DFT results

* Ba$_5$Se$_3$H$_2$F$_{10}$ in P1, start: HSE06: G0W0@HSE06 least direct gap by G0W0 from HSE06 3.59 eV, excess of the least direct gap over the band gap by G0W0 from HSE06 0.10 eV
* VMn$_2$O$_4$ in Pna2$_1$: r2SCAN+U (remark: the magnetic order is undecided) net magnetic moment 0.00 μB per atom
* beta-HfNBr in R$\bar{3}$m: r2SCAN+rVV10 density 8.23 g/cm³, energy above competing phases -157 meV/atom, cohesive energy 6.27 eV/atom
* EuBiSe2F in P4/nmm: r²SCAN net magnetic moment 1.36 μB per atom
* LiCuO2 in C2/m: GGA-PBEsol volume 9.3 Å³ per atom
* Pa$_2$SrO$_6$ in I4/mmm: r²SCAN formation energy -3.82 eV per atom
* PbIF in Pnma: a fit to the RPA's screening (on r2SCAN's bands) inverse range of the screening 1.17 Å⁻¹
* Pb$_2$KI$_5$ in I4/mcm: r2SCAN+rVV10 formation energy -0.97 eV per atom
* Mn$_2$PbOF$_4$ in Imm2: r2SCAN+U net magnetic moment 0.00 μB per atom
* K$_2$SeBr$_6$ in P$\bar{3}$: G0W0 with spin-orbit coupling theoretical band gap 3.16 eV
* AgTeAt in P4$_1$: r²SCAN volume 36.4 Å³ per atom
* tetragonal OsFeSr$_2$O$_6$: r²SCAN density 7.07 g/cm³, energy above competing phases -69 meV/atom, cohesive energy 5.58 eV/atom
* GaAuZr in P$\bar{6}$m2: GGA-PBE formation energy -0.62 eV per atom
* MoBr2Cl4 in P-1: HSEsol formation energy -0.65 eV per atom
* Mn$_2$Ge$_3$O$_8$ in C2/m: r2SCAN+U density 5.43 g/cm³, energy above competing phases 4 meV/atom
* SrLi$_2$GeO$_4$ in I$\bar{4}$2m: GGA-PBE net magnetic moment 0.00 μB per atom